First-principles data

Formula & Space group & Method & Calculated energy gap [eV] \\
\hline
Pd5AlP & P4/mmm, tetragonal & r²SCAN & 0.00 \\
Al3BC3 & P6_3/mmc, hexagonal & HSE06 & 2.63 \\